Computed values

According to rev-vdW-DF2, SiHCl₃_ads → SiCl₃_ads + H_ads on silicon-terminated tetragonal MoSi₂(112) (remark: not checked against measurements) has a reaction energy relative to isolated adsorbed species, without coadsorbate interactions of -1.22 eV.

At the r2SCAN+rVV10//rev-vdW-DF2 level, the reaction CH2CH* + O* → C2H2* + OH* on Mo(110) (remark: not checked against measurements) shows a reaction energy relative to isolated adsorbed species, without coadsorbate interactions of -0.07 eV.